Simulation summary

We ran r2SCAN meta-GGA on In2(CN2)3 (R-3c) and found that its highest polar LO phonon frequency is 2254 cm^-1.

We ran DFT (PBEsol) on La2Ni3Si2 (P2_1/c) and found that its transition temperature Tc calculated with μ* set to 0.10 is 1.3 K and its transition temperature Tc calculated with μ* set to 0.16 is 0.36 K.